crystal  space group  case  method  energy of formation [eV per atom]  experimental value
Cs2PbZnO4  Pca21  no spin  r²SCAN  -1.38  -
Ge1 Mg1 Na2 O4  I4̄  -  HSE  -2.07  -
Ca2HfO4  Pbam  -  HSEsol  -3.43  -
C3 Cr2 N6  R3̄c  -  r²SCAN  -0.27  -
Ti10Ge7  P-31m  -  r²SCAN  -0.74  -
Ag2 Ba1 Si1 Te4  I4̄2m  -  HSEsol  -0.64  -
Al2 As2 Cs1 Ga1 Te2  P4₂/mmc  -  HSE06+D3  -0.68  -
Be1 Li1 Sb1  P6₃mc  -  r²SCAN+rVV10  -0.33  -
Na2MnPt9Si5  C2  -  r²SCAN  -0.67  -
B1 Li1 O6 Si2  I4̄2d  -  r²SCAN  -2.77  -
C4 Hf3 V1  C2/m  -  r²SCAN  -0.86  -
Ni2 Rh1 Sb3 Y3  I4̄m2  -  r²SCAN  -1.00  -
Cl1 La4 O8 P1 Si2  P2₁/m  -  r²SCAN+rVV10  -3.31  -
Ca2ThMoO4(PO4)2  I41/amd  -  r²SCAN  -3.04  -
Bi1 Hf23 O48  Imm2  -  r²SCAN  -3.63  -
N3 Ta1 Th1  Pmn2₁  -  GGA-PBEsol  -1.59  -
BiScO4  P2/c  -  HSE  -1.97  -
Ir15 La16 O48 Tl1  P1̄  -  r²SCANh  -2.27  -
In1 S2 Y1  C2  -  r²SCAN+rVV10  -1.62  -
Ba1 O4 Rb1 Ta1  P4/nmm  -  r²SCAN  -2.96  -
BaIrAl4Si2  P4/mmm  -  r²SCAN  -0.60  -
ordered BeGe₀.₅Si₀.₅As₂  P2₁  -  r²SCAN+rVV10  -0.26  -
Al1 C1 Ta2 Zr3  Fd3̄m  -  GGA-PBEsol  -0.29  -
Ni5Ge  Cmme  -  r²SCAN  -0.12  -
In2 N1 Ni4 Pd2  P4/mmm  -  r²SCAN  -0.22  -
RbAcTa2O7  P4/mmm  -  r²SCAN  -3.22  -
Ge2 Sb2 Ti1 W1  P4mm  -  r²SCAN  -0.12  -
Ca1 Te3  P4/mmm  -  r²SCAN+rVV10  -0.89  -
As2 O5 Sn1  C2/c  -  r²SCAN  -1.43  -
La2 O6 W1  Ccce  -  r²SCAN  -3.26  La2 O6 W1 (phase not stated): formation enthalpy = -2807 kJ/mol
Ge1 In1 K1 Pd2  P4/nmm  -  r²SCAN+rVV10  -0.40  -
Ti4Ni5Sb5  I-4  -  r²SCAN  -0.62  -